Computed values

HSE06+D3(BJ)//r2SCAN+rVV10 predicts that a single Ir adatom on α-cristobalite SiO2(101) with 4.9 Si-H per nm² (surface reactions not excluded) (remark: the same calculation in r2SCAN+rVV10 missed its lab check; may include a change of the surface itself; it reacts with the surface, and a lower structure may well be missing) has a single-atom adsorption strength relative to the gas-phase atom (higher = more strongly bound) of 3.29 eV.

RPBE gives a single Pt adatom on Ir(111) (unreacted with the surface) (remark: the same calculation in r2SCAN+rVV10 missed its lab check) a single-atom adsorption strength relative to the gas-phase atom (higher = more strongly bound) of 4.22 eV.